amorphous In-Ga-O with In:Ga = 1:5, Ga atom (bonded to 6 O at 1.88 to 2.10 Å), defect-free, quenched sample 4
functional: r2SCAN
remark: such values missed their lab check; a learned potential made the glass
⁷¹Ga QCC (C_Q): 10.8 MHz
quadrupolar asymmetry parameter ηQ: 0.39

amorphous In-Ga-O with In:Ga = 3:1, Ga atom (bonded to 4 O at 1.81 to 1.86 Å) (the 3rd highest in coupling of 3 such), defect-free, quenched sample 7
functional: HSE06 on r²SCAN geometries
remark: such values missed their lab check; a learned potential made the glass
⁷¹Ga QCC (C_Q): -12.3 MHz

amorphous Ga-Zn-O with Ga:Zn = 5:1, Ga atom (bonded to 4 O; 3.72 Å from the defect) at an O vacancy (charge 0; the missing O was bonded to 3 Ga; nearest metals Ga at 1.5 Å, Ga at 1.6 Å, Ga at 2.3 Å, Ga at 3.4 Å and Ga at 3.4 Å)
functional: HSE06 on r²SCAN geometries
remark: such values missed their lab check; a learned potential made the glass
⁷¹Ga QCC (C_Q): 8.5 MHz

amorphous In-Ga-O with In:Ga = 1:1, Ga atom (bonded to 4 O; 2.91 Å from the defect) at an O vacancy with one H 2.1 Å away (charge -1; as H on metal; the missing O was bonded to 2 In and 1 Ga; the metals nearest to the vacant site are Ga at 1.6 Å, In at 2.0 Å, In at 2.2 Å, In at 3.7 Å and Ga at 3.7 Å)
functional: HSE06 on r²SCAN geometries
remark: such values missed their lab check; a learned potential made the glass; it may ionize in a larger cell; metals trap two of the electrons, and in HSE06 such forms are almost never as stable as charge +1
⁷¹Ga QCC (C_Q): 19.8 MHz

amorphous In-Ga-O with In:Ga = 1:2, Ga atom (bonded to 4 O; 3.59 Å from the defect) at an O vacancy (charge 0; the missing O was bonded to 2 In and 1 Ga; nearest metals Ga at 1.6 Å, In at 1.7 Å, In at 2.7 Å, In at 2.9 Å and Ga at 3.4 Å)
functional: r2SCAN
remark: such values missed their lab check; a learned potential made the glass
⁷¹Ga QCC (C_Q): -6.8 MHz
quadrupolar asymmetry parameter ηQ: 0.13

amorphous Ga2O3, Ga atom (bonded to 5 O at 1.90 to 2.00 Å), defect-free, quenched sample 7
functional: HSE06 on r²SCAN geometries
remark: such values missed their lab check; a learned potential made the glass
⁷¹Ga QCC (C_Q): 18.3 MHz

amorphous In-Ga-Zn-O (In:Ga:Zn = 1:1:4), Ga atom (bonded to 4 O; 3.92 Å from the defect) at interstitial H (charge -1; as H on metal; nearest metals Zn at 1.6 Å, Zn at 1.7 Å, Ga at 3.0 Å, Ga at 3.1 Å and Zn at 3.6 Å)
functional: HSE06 on r²SCAN geometries
remark: such values missed their lab check; a learned potential made the glass; usually not the lowest form at this charge
⁷¹Ga QCC (C_Q): 13.2 MHz

amorphous Ga-Zn-O with Ga:Zn = 2:1, Ga atom (neighbours O at 1.83, 1.85, 1.88 and 1.91 Å; nearest metal Ga at 2.90 Å; 1.93 Å from the defect) at an O vacancy (charge +2; the missing O was bonded to 2 Ga and 1 Zn; nearest metals Zn at 1.9 Å, Ga at 1.9 Å, Ga at 3.0 Å, Zn at 3.3 Å and Ga at 3.5 Å)
functional: HSE06 on r²SCAN geometries
remark: such values missed their lab check; a learned potential made the glass
⁷¹Ga QCC (C_Q): 19.1 MHz
quadrupolar asymmetry parameter ηQ: 0.22